Computed values

## the gas-phase ligand exchange SiF4 + AlI3 → SiF3I + AlFI2
ωB97X-D3(BJ) results
activation entropy ΔS‡ at 298 K and 1 bar for the singlet pathway from isolated reactants: -162.3 J/(mol K)
zero-point energy correction to the activation enthalpy from separated reactants (singlet pathway): 1.3 kJ/mol

## exchange reaction GeCl$_{4}$(g) + Ga(CH$_{3}$)$_{3}$(g) → GeCl$_{3}$CH$_{3}$(g) + Ga(CH$_{3}$)$_{2}$Cl(g)
ωB97X-D3(BJ) results
activation entropy ΔS‡ at 298 K and 1 bar for the singlet pathway from isolated reactants: -181.5 J/(mol K)
zero-point energy correction to the activation enthalpy from separated reactants (singlet pathway): 8.1 kJ/mol

## the gas-phase reaction Ru(acac)2(CO) + C6H5OH → RuH(OC6H5)(acac)2(CO), second reactant: a molecular model of a phenolic hydroxyl; surface modeled: an oxidised carbon mask, or a resist; acac: acetylacetonate
ωB97X-D3(BJ) results
activation entropy ΔS‡ at 298 K and 1 bar for the singlet pathway from isolated reactants: -199.2 J/(mol K)
zero-point energy correction to the activation enthalpy from separated reactants (singlet pathway): -5.4 kJ/mol

## exchange reaction WH(O)Cl$_{3}$(g) + AlH$_{3}$(g) → WH$_{2}$(O)Cl$_{2}$(g) + AlH$_{2}$Cl(g)
ωB97X-D3(BJ) (ωB97X-V for some structures) results
activation entropy ΔS‡ at 298 K and 1 bar for the singlet pathway from isolated reactants: -129.1 J/(mol K)
zero-point energy correction to the activation enthalpy from separated reactants (singlet pathway): 3.6 kJ/mol

## protonolysis reaction TaClI$_{4}$(g) + HCl(g) → TaCl$_{2}$I$_{3}$(g) + HI(g)
ωB97X-D3(BJ) results
activation entropy ΔS‡ at 298 K and 1 bar for the singlet pathway from isolated reactants: -142.4 J/(mol K)
zero-point energy correction to the activation enthalpy from separated reactants (singlet pathway): -4.7 kJ/mol